According to DFT-r2SCAN, the (130) surface of Y3AgN [Imma] has a surface energy of 1.31 J/m^2.